Calculated properties

silver cadmium palladium chloride (Ag2CdPdCl6) (space group P1)
functional: r²SCAN+rVV10
ΔEf: -0.9 eV per atom